Computed values

TiAl₄ [Immm], (001)-oriented surface, slab thickness = 7.0 Å by EAM (force field) => surface energy 0.96 J/m2
Si-I, (110)-oriented surface, film thickness: 3.8 Å, termination: H by HSE06@PBE => calculated smallest direct gap 2.868 eV; vs measured: bulk Si (Fd-3m): smallest direct gap 3.3 eV (298 K)
MgCdZnO3 [Cmc21] by LDA (remark: doubtful: it includes the strain energy of another functional's geometry) => formation energy -1.89 eV/atom
LuScPt2Bi2 [R3m], (11-20) surface, 9.3 Å film by PBE (remark: doubtful) => density of states within about 0.2 eV of the Fermi level 0.153 states/eV per atom
TiSnSe₄ [P2₁/m], 2D sheet, 2-layer stack by PBE+D3(BJ) => electron affinity 5.37 eV
AgBiOCl₂ [Cmcm], 2D sheet, 1L by LDA => electron affinity 3.86 eV
Al₆P₃Sb₂As [C2], (100)-oriented surface, slab thickness = 6.1 Å by PET-OMAD-S (machine-learned potential) => surface energy 0.74 J/m2
ordered NiGe₀.₁₂₅Si₀.₈₇₅ [Cm], Ag on the Ni site (site 4 of 6), dopant: Ag, 6.25% by r2SCAN => lattice constant a 11.28 Å, lattice constant b 6.758 Å, lattice constant c 5.191 Å, mean distance from the doped site to its 10 nearest neighbours 2.590 Å, change in volume per atom 2.464 %
W₃S₃TeSe₂ [Cm], 2D sheet, 1L by PET-OMAD-S+D3(BJ) (machine-learned potential) => cleavage energy 0.94 J/m2
Ta3BrCl7, sheet by PBEsol (remark: doubtful: the cell and its end members may not have kept one structure) => energy of mixing from Ta3Br8 and Ta3Cl8 as such sheets -2.716 meV/atom
TaSi₄C₅ [P3m1], neutral C-on-Si antisite (site 3 of 4), 40 atoms per supercell, pure elements as reference by r2SCAN => formation energy 4.32 eV
ordered Ge₀.₇₅Si₀.₂₅ [R3m], (112̄0)-oriented surface, film thickness: 7.9 Å, termination: H by LDA => calculated band gap 1.10 eV
PdTaNbS₆ [Cm] by PBE+D3(BJ) => lattice constant a 11.57 Å, lattice constant b 3.238 Å, lattice constant c 9.818 Å, density 5.695 g/cm³, mean distance to the nearest neighbour 2.399 Å, β of the conventional cell 114.8 °
Y2CdZrO6 [P21/c], (001) surface, 11.5 Å film by PBE => mean distance to the nearest neighbour 2.119 Å, distance between the film's outermost nuclei 10.24 Å, shortest distance between two atoms 1.932 Å
CuAgO [Cmme] by MACE-MPA-0 (machine-learned potential) => shear modulus (Hill average) 3.98 GPa, Young's modulus (Hill average) 11.72 GPa, Poisson's ratio (Hill average) 0.472, longitudinal speed of sound in a polycrystal 3.390 km/s, transverse speed of sound in a polycrystal 0.778 km/s, elastic Debye temperature 105.5 K
Co [Fm3̄m] by PBEsol => lattice constant a 3.464 Å, density 9.415 g/cm³, mean distance to the nearest neighbour 2.450 Å, shortest distance between two atoms 2.450 Å; vs measured: a = 3.55 Å (fcc (β), 293 K), density 8.67 g/cm³ (cubic, single crystal, 298 K, X-ray diffraction)
rock salt TiN [Fm3̄m] by PET-OMAD-S (machine-learned potential) => shear modulus (Hill average) 166.3 GPa, Young's modulus (Hill average) 417.1 GPa, elastic constant C11 594.8 GPa, elastic constant C12 126.8 GPa, elastic constant C44 131.9 GPa, Poisson's ratio (Hill average) 0.254; vs measured: shear modulus 173 GPa (Brillouin scattering), Young's modulus 343 GPa, C11 631 GPa (cubic), C12 171 GPa (cubic), C44 163 GPa (cubic), Poisson's ratio 0.25
SrCdF₄ [R3̄m], Sc on the Sr site, substitution level 1/4 by WC => substitution energy 0.85 eV
LaSO [Cmce], (110) surface, 5.4 Å film by LDA => ionization energy 4.01 eV
ordered MgZnSn₀.₅Si₀.₅O₄ [Imm2] by MACE-MPA-0 (machine-learned potential) => volume 11.0 Å³/atom
In₂GaP₃ [P3m1], Zn on the In site (site 2 of 2), substitution level 1/8 by PBEsol => lattice constant a 4.006 Å, lattice constant c 9.916 Å, mean distance from the doped site to its 4 nearest neighbours 2.354 Å, change in volume per atom -2.479 %
α-WB [I4₁/amd], P on the B site, dopant: P, 6.25% by PBE => lattice constant a 3.174 Å, lattice constant c 17.03 Å, mean distance from the doped site to its 2 nearest neighbours 2.123 Å, change in volume per atom 2.100 %
As₂Te₃ [C2/m], 2D sheet, 1L by PBE+D3(BJ) => cleavage energy 0.56 J/m2
orthorhombic tridymite (SiO₂) [C222₁], (110)-oriented surface, slab thickness = 13.0 Å by PBEsol => mean distance to the nearest neighbour 1.589 Å, distance between the film's outermost nuclei 11.52 Å, shortest distance between two atoms 1.533 Å
ordered WSe₁.₅Te₀.₅ [C2/m], 2D sheet, 1L by HSE06@PBE (remark: doubtful) => electron affinity 3.34 eV
ordered AlAs₀.₂₅P₀.₇₅ [P4̄3m] by r2SCAN+D3(BJ) (remark: doubtful: it includes the strain energy of another functional's geometry) => formation energy -0.70 eV/atom
Hf3Fe3PbGe2 [P-62m] by SevenNet-0 (machine-learned potential) => shear modulus (Hill average) 39.00 GPa, Young's modulus (Hill average) 103.9 GPa, elastic constant C11 152.7 GPa, elastic constant C12 74.19 GPa, elastic constant C13 85.64 GPa, elastic constant C33 129.6 GPa
ordered SnSe₁.₂₅S₀.₇₅ [P1] by r2SCAN => volume 31.1 Å³/atom
ordered W₀.₅Mo₀.₅SeTe [Pmn2₁], 2D sheet, 2-layer stack by LDA (remark: doubtful) => work function 4.73 eV
ZrSiC₂ [P6₃mc], N on the C site (3-fold site), dopant: N, 6.25% by r2SCAN => lattice constant a 3.292 Å, lattice constant c 11.30 Å, mean distance from the doped site to its 3 nearest neighbours 2.018 Å, change in volume per atom -0.506 %
ordered Hf₀.₅Zr₀.₅TeS₀.₂₅Se₀.₇₅, 2D sheet by PBEsol => work function 5.02 eV
epsilon-InSe, 2D sheet, 2-layer stack by HSE06@PBE => ionization energy 5.99 eV